* Pd-Al compound PdAl2 (Fm-3m): phonons alone in PBEsol, at 300 K electron MFP at 300 K 13.4 nm
* Li2PdNbO2 (P-6m2): r2SCAN heat of formation -1.83 eV atom⁻¹